WC run on InS in C2/m, cell parameters taken from InSe finished: calculated minimum direct band gap = 1.248 eV; vs experimental value: unstrained InS (β, orthorhombic): smallest direct gap = 2.58 eV
MACE-MPA-0 (machine-learned potential) run on PtSe in P4₂/mmc finished: formation energy = -0.29 eV per atom
r²SCAN run on ordered KTa₀.₅Nb₀.₅O₃ in R3m, biaxially strained by +1.5% in the (0001) plane (remark: doubtful) finished: directional harmonic mean hole mass ⟨1/mh*⟩⁻¹ = 1.648 m0
PET-OMAD-S (machine-learned potential) run on Hf3BC2 in I4/mmm, at 4 GPa finished: atomic volume = 12.5 Å³ per atom
GGA-PBEsol run on Ag₂Au₃Sn in C2/m, biaxially strained by +2.4% in the (001) plane finished: longest center-to-vertex distance in the Au coordination polyhedron = 3.139 Å, strain perpendicular to the (001) plane = -2.207 %
r²SCAN run on F₃Pd₄S₅ in Imm2, at p = 12 GPa finished: density of states N(E) averaged over approximately EF ± 0.4 eV = 0.537 states/eV per atom
PET-OMat-S (machine-learned potential) run on Cu₂S₄ZnZr in I4̄ (remark: without LO-TO splitting) finished: highest phonon wavenumber at q = 0 (without LO–TO splitting) = 356 cm^-1
GGA-PBEsol run on BrI₂PbTl in P4/mmm, at p = 6 GPa finished: atomic volume = 36.7 Å³ per atom
r²SCAN run on AgCuIn₄ in I422, +2% [001] uniaxial strain finished: atomic volume = 21.0 Å³ per atom
HSE06@PBE run on Hf2N2S in Immm finished: calculated minimum direct band gap = 3.296 eV
GGA-PBE run on Li3CuF6 in Pna21 finished: atomic volume = 10.3 Å³ per atom
r²SCAN run on ordered In₀.₅Ga₀.₅AlO₃ in R3, +2% [0001] uniaxial strain finished: calculated energy band gap = 3.93 eV